initially bare monoclinic HfO2(-111), after adding 10.7 HCl per nm², one impact of a neutral 25 eV Ar atom, normally incident, aimed 1.65 Å from Cl at depth 1.4 Å and 0.67 Å from H at depth 4.0 Å, substrate temperature 0 K, depths relative to the highest substrate atom, negative above it / r2SCAN molecular dynamics (remark: the total energy wasn't well conserved; one trajectory, not a mean) / total kinetic energy of the slab atoms after 1.2 fs: 0.00 eV / total kinetic energy of the slab atoms after 7.1 fs: 0.00 eV / total kinetic energy of the slab atoms after 13 fs: 0.00 eV / total kinetic energy of the slab atoms after 18.9 fs: 0.01 eV / total kinetic energy of the slab atoms after 24.9 fs: 0.07 eV / total kinetic energy of the slab atoms after 30.9 fs: 0.13 eV
solid W(C10H18F4P2)(CO)5 (C10H18F4P2 has SMILES CC(C)(C)P1C(F)(F)P(C(C)(C)C)C1(F)F), crystalline molecular solid, P21/c symmetry, primitive-cell Z = 8 / rev-vdW-DF2 / density: 1.953 g cm⁻³ / lattice parameter along the unique axis: 11.563 Å
Ru [P63/mmc], ordered alloy with Ti on 1 of 16 Ru sites, Ru15Ti (P-6m2), uncharged cell / RPBE / average lattice constant a (per host unit cell): 2.739 Å / average lattice parameter c referred to the host unit cell: 4.336 Å
hexagonal 4H-SiC(11-20), initially bare, with H adsorbed at 3.7 per nm², 1.07 nm^2 surface supercell / r2SCAN+rVV10 / initial mean Bader charge of surface Si later bonded to 1 added H: 2.76 e / q_Si from Bader analysis, averaged over surface Si with 1 bonded added H, after modification: 2.89 e / mean interatomic distance, prior to modification, along the Si–C back bonds that stay intact, for surface Si binding 1 added H: 1.796 Å / average backbond length to C after the modification for surface Si bound to 1 of the added H (intact backbonds only): 1.876 Å
one Ta atom on defective free-standing monolayer 1H-MoS2 (a single V_S in the upper face) under 4% biaxial tension / HSE06+rVV10 on r2SCAN+rVV10 geometries (remark: not checked against measurements; from below, a trap on the path costs more to leave; leaving the opening costs more) / crossing barrier from the upper face to the lower face, with the landed adatom as initial state: 2.00 eV / bottom-to-top penetration barrier (E_b) from the as-landed adsorbed state: 0.14 eV
cubic GaSb, substitutional Re on the Ga site / G₀W₀@r2SCAN + r2SCAN+rVV10 relaxation energies (remark: an unsure finite-size correction; spin-orbit coupling matters here, and is left out; less sure for a partly filled d or f shell; a charge may not be stable; not converged with the cell's size; not checked against measurements) / acceptor ionization energy (0/-1): 0.94 eV
Ge(111), with one H on each top Ge atom, etch step (*Ge)GeHCl2 + H(g) → *Ge• + GeH2Cl2(g) (H• breaking the last Ge-Ge back bond), 1.25 nm² cell / RPBE//r2SCAN+rVV10 (remark: not checked against measurements) / minimum ΔE_rxn over the sites sampled (separated reactants → separated products): -1.44 eV
HfSiO4 on (001) silicon, O atom (bonded to 2 Si at 1.60 to 1.68 Å with an angle of 137°; 1.6 Å from the defect's centre; 0.2 Å into the Si from the interface) at a Si dangling bond (backed by two Si and one O) (charge +1; 1.1 Å into the Si from the interface) in a stack / HSE06 hybrid DFT (remark: one small model of the interface) / ground-state intrinsic atomic orbital charge q_IAO of O: -0.88 e
C2SiTi3 [P63/mmc], Sb diffusion via vacancies, replacing silicon, with a silicon-site vacancy as its partner / r2SCAN meta-GGA (remark: not checked against measurements) / solute–vacancy binding enthalpy at 0 K (positive when the pair is bound): 0.09 eV
Zr [P63/mmc], dissolved Re / r2SCAN meta-GGA (remark: this method missed its lab check on differences between solutes) / equilibrium vacancy-mechanism diffusion activation energy Q, measured from its lowest-energy site: 3.08 eV
reactant complex of the gas-phase protolysis Sc(Me-amd)Cp2 + N2H4 → Sc(Me-amd)(NH2NH)Cp + CpH, singlet; Me-amd: N,N'-dimethylacetamidinate / PW6B95-D3(BJ)//ωB97X-D3(BJ) (remark: not checked against measurements) / H − H(separated reactants) at 298 K: -42.7 kJ/mol
zincblende ZnS(110) surface with one H2S adsorbed per surface Zn atom and 1/3 of the molecules dissociated to SH + H, band of the S-H stretch of weakly hydrogen-bonded SH2 bonded to Zn (the 3rd highest in wavenumber of 4 such; one mode per cell), supercell cross-section 1.2 nm² / r2SCAN+rVV10 (remark: rough for a hydrogen-bonded group) / anharmonic vibrational frequency in the Morse approximation: 2176 cm^-1